DFT results

We ran DFT (r2SCAN) on orthorhombic PtRh3 [Pmm2, #25] (on the lattice of PtAu3) and found that its N(E) within ~0.2 eV of E_F is 2.372 states/eV per atom, its mean carrier speed at the Fermi energy is 2.524 10⁵ m/s, its Drude plasma energy ħω_p averaged over directions is 6.207 eV and its directionally averaged resistivity–mean free path product is 4.480 10⁻¹⁶ Ω m².

When TaHfCN [R3m] is calculated with optB88-vdW, the N(E) within ~0.2 eV of E_F is 0.297 states/eV per atom and the mean carrier speed at the Fermi energy is 7.647 10⁵ m/s.

We ran AM05 on orthorhombic Ni5AgSn2 [Amm2, #38] and found that its N(E) within ~0.2 eV of E_F is 0.619 states/eV per atom.

We ran r2SCAN+rVV10 on TaNiRhZn [I-4m2] and found that its N(E) within ~0.2 eV of E_F is 0.478 states/eV per atom and its mean carrier speed at the Fermi energy is 1.735 10⁵ m/s.

We ran rev-vdW-DF2 on tetragonal MgZnAl [I4mm, #107] and found that its N(E) within ~0.2 eV of E_F is 0.320 states/eV per atom and its mean carrier speed at the Fermi energy is 12.06 10⁵ m/s.

When tetragonal V7Mo [I4/mmm, #139] is calculated with OFR2, the N(E) within ~0.2 eV of E_F is 1.558 states/eV per atom.

We ran hybrid DFT (HSE06) on tetragonal Zr2Al [I4/mcm, #140] (+3% uniaxial strain along [100]) and found that its N(E) within ~0.2 eV of E_F is 0.853 states/eV per atom, its strain-induced change in total energy is 5.177 meV/atom and its uniaxial stress σ (positive in tension) is 2.853 GPa.

When hexagonal ordered Hf2In0.5Ga0.5N [P-6m2, #187] is calculated with r2SCAN+D3(BJ), the N(E) within ~0.2 eV of E_F is 0.280 states/eV per atom.

When CoSi [Pnma] (-2.4% biaxial strain in the (001) plane) is calculated with hybrid DFT (HSE06), the N(E) within ~0.2 eV of E_F is 0.148 states/eV per atom, the strain-induced change in total energy is 16.54 meV/atom and the mean in-plane stress σ_∥ (positive = tensile) is -10.12 GPa.

When hexagonal InRuAs [P-62m, #189] (on the lattice of MgRuAs) is calculated with optB88-vdW, the N(E) within ~0.2 eV of E_F is 0.667 states/eV per atom.

When monoclinic Ta5Pt [C2/m, #12] is calculated with r2SCAN+D3(BJ), the N(E) within ~0.2 eV of E_F is 0.594 states/eV per atom.

We ran r2SCAN+rVV10 on tetragonal Pb2BiNbO6 [P4/mmm, #123] and found that its N(E) within ~0.2 eV of E_F is 0.192 states/eV per atom.

We ran vdW-DF on orthorhombic CaSrGaSi [Amm2, #38] and found that its N(E) within ~0.2 eV of E_F is 0.355 states/eV per atom.

We ran DFT (LDA) on hexagonal Au2B [P63/mmc, #194] (on the lattice of Pt2B) and found that its N(E) within ~0.2 eV of E_F is 0.299 states/eV per atom.

When B2 CoGa [Pm-3m] (at 6 GPa) is calculated with DFT (r2SCAN), the N(E) within ~0.2 eV of E_F is 0.600 states/eV per atom, the mean carrier speed at the Fermi energy is 2.722 10⁵ m/s, the polycrystalline shear modulus in the Voigt-Reuss-Hill approximation is 92.43 GPa, the modulus of elasticity (Hill average) is 244.5 GPa, the elastic modulus C11 is 295.2 GPa and the elastic modulus C12 is 196.5 GPa.

When tetragonal Ti4WC4 [I4/m, #87] is calculated with optB88-vdW, the N(E) within ~0.2 eV of E_F is 0.446 states/eV per atom.